DFT results

According to r²SCAN, In<sub>3</sub>Pt<sub>12</sub>Fe (P4/mmm, tetragonal) has a volume per atom of 16 Å^3/atom.
According to r²SCAN, ordered Li<sub>3</sub>Ba<sub>2</sub>Ta<sub>0.5</sub>Nb<sub>0.5</sub>N<sub>4</sub> (C2, monoclinic) has a volume per atom of 15 Å^3/atom.
According to r²SCAN, GaPt<sub>2</sub>Zr (P4<sub>2</sub>/mmc, tetragonal) has a volume per atom of 17 Å^3/atom.
According to SevenNet-l3i5 (machine-learned potential), ScAsO<sub>4</sub> (P2<sub>1</sub>/c, monoclinic) has a volume per atom of 11 Å^3/atom.
At the r²SCAN level, SnGeSi4C4 (Cm) (-2.4% biaxial strain in the (010) plane) shows a volume per atom of 13 Å^3/atom.
At the MACE-MPA-0 (machine-learned potential) level, CrFe3 (P63/mmc) shows a volume per atom of 11 Å^3/atom.
According to r²SCAN, Ir4Mn (C2/m) has a volume per atom of 14 Å^3/atom.
According to PET-OMAD-S (machine-learned potential), ZrCd2Sb (I-4m2) has a volume per atom of 21 Å^3/atom.
According to GGA-PBEsol, PtLiRbF<sub>6</sub> (P-31c, trigonal) has a volume per atom of 17 Å^3/atom.
At the GGA-PBEsol level, VNi2Al (P4/mmm) (+1% biaxial strain in the (001) plane) shows a volume per atom of 12 Å^3/atom.
According to r2SCAN+SOC, Ga<sub>3</sub>ZnCa (I-4m2, tetragonal) has a volume per atom of 19 Å^3/atom.
According to r²SCAN, SnPt<sub>6</sub>Ta (P4/mmm, tetragonal) has a volume per atom of 16 Å^3/atom.
According to r²SCAN, La<sub>8</sub>P<sub>4</sub>Se<sub>2</sub>S (C2/m, monoclinic) (-2.4% [010] uniaxial strain) has a volume per atom of 29 Å^3/atom.
According to r²SCAN, PbSnCdTe3 (Imm2) has a volume per atom of 32 Å^3/atom.
According to GFN1-xTB (tight binding), ordered Si<sub>0.5</sub>Ge<sub>0.1</sub>Sn<sub>0.4</sub> (R3m, rhombohedral) (-0.5% (10-10) biaxial strain) has a volume per atom of 26 Å^3/atom.
According to GGA-PBEsol, ordered ZnSe<sub>0.2</sub>Te<sub>0.8</sub> (I-4m2, tetragonal) has a volume per atom of 27 Å^3/atom.